DFT results

According to DFT (PBE), O6PbSnSrTi [#160] (+1.5% axial strain along [0001] at fixed cross-section) has a theoretical smallest direct gap of 2.792 eV.
According to DFT (PBE), KLaO6Sn2 [#38] (+1% isotropic strain within the (010) plane) (remark: doubtful) has a hole mass (harmonic mean over directions) of 1.880 m_e.
At the DFT (PBEsol) level, ordered W0.5Mo0.5Si2 [#3] (+0.5% isotropic strain within the (100) plane) shows an energy relative to the unstrained cell of 1.050 meV/atom and a mean in-plane stress, positive in tension of 2.591 GPa.
At the DFT (PBE) level, Cs2O3Pb [#63] shows a volume of 23.9 Å³/atom.
As measured, K (Im-3m) has a shear modulus of 1.3 GPa (bcc), a Young's modulus of 3.4 GPa, a C11 of 3.7 GPa (300 K) and a C12 of 3.3 GPa (single crystal). According to vdW-DF, potassium metal (K) [#229] has a density of states within about 0.2 eV of the Fermi level of 0.665 states/eV per atom, a mean Fermi velocity of 8.956 10⁵ m/s, a shear modulus (Hill average) of 2.65 GPa, a Young's modulus (Hill average) of 7.02 GPa, an elastic constant C11 of 8.50 GPa and an elastic constant C12 of 5.72 GPa.
At the LAK level, ordered Sn0.5Ge0.25Si0.25 [#115] (remark: doubtful: the gap is so narrow that the bands may be inverted) shows a hole mass (harmonic mean over directions) of 0.040 m_e.
According to TPSS, ordered Hf0.25Zr0.75O2 [#71] (remark: doubtful: it includes the strain energy of another functional's geometry) has a formation energy of -3.48 eV/atom.
At the PET-MAD-S 1.6 (machine-learned potential) level, Hf2NbSi4V [#47] shows a lowest optical phonon at the zone centre (negative if imaginary) of -134.2 cm⁻¹.
According to DFT (PBEsol), CuW [#166] (lattice fixed to that of TiCu) has a theoretical band gap of 0.00 eV.
According to DFT (PBE), FeB-type titanium monosilicide [#62] (uniaxial strain ∥ [100]: -3%) has a density of states within about 0.2 eV of the Fermi level of 0.282 states/eV per atom, an energy relative to the unstrained cell of 7.201 meV/atom and a uniaxial stress, positive in tension of -5.255 GPa.
At the SevenNet-l3i5 (machine-learned potential) level, ordered Ga1.5Al0.5O3 [#146] (uniaxial strain ∥ [11-20]: +3.6%) shows an energy relative to the unstrained cell of 10.48 meV/atom and a uniaxial stress, positive in tension of 9.582 GPa.
According to DFT-LDA, CrOPdSe [#6] (+1.6% axial strain along [001] at fixed cross-section) has a mean distance to the nearest neighbour of 2.081 Å, a shortest distance from Pd to its first shell of neighbours of 2.068 Å and a longest distance from Pd to its first shell of neighbours of 2.068 Å.